{"compound": "H|Ge1Si1|Cl at −3% strain with 3.3×10¹² electrons per cm²", "method": "VASP (PBE, rigid bands)", "Stark shift of the gap [meV]": 44, "gate voltage [V]": 1.69, "capacitance-equivalent thickness [nm]": 1.82}
{"compound": "Br|Ge4Si2|Br with 20×10¹² holes per cm²", "method": "VASP (PBE, rigid bands)", "Stark shift of the gap [meV]": 156, "capacitance-equivalent thickness [nm]": 1.56}
{"compound": "CN|Ge1Si1|H at −3% strain with 6×10¹² holes per cm²", "method": "Our DFT code (LDA, rigid bands)", "Stark shift of the gap [meV]": 65}
{"compound": "H/Ge1Si2Ge2/H stack (+0.35% strain, 1.5E13 electrons/cm²)", "method": "Our DFT code (LDA, rigid bands)", "Stark shift of the gap [meV]": -119}
{"compound": "Si5 slab terminated by Cl on the first face and NC on the opposite face, with −2% strain and 25×10¹² holes/cm²", "method": "r²SCAN", "Stark shift of the gap [meV]": -66, "gate voltage [V]": -2.86, "capacitance-equivalent thickness [nm]": 1.52}
{"compound": "H|Si2|CH3 at +0.5% strain with 8×10¹² electrons per cm²", "method": "Our DFT code (LDA, rigid bands)", "Stark shift of the gap [meV]": -9, "gate voltage [V]": 1.33, "capacitance-equivalent thickness [nm]": 1.72}
{"compound": "H|Ge1Si2|H at +1.5% strain with 6×10¹² holes per cm²", "method": "Our DFT code (LDA, rigid bands)", "Stark shift of the gap [meV]": 68}
{"compound": "H|Si4|H at +1.5% strain with 16×10¹² electrons per cm²", "method": "VASP (PBE, rigid bands)", "Stark shift of the gap [meV]": -29, "gate voltage [V]": 2.03, "capacitance-equivalent thickness [nm]": 1.78}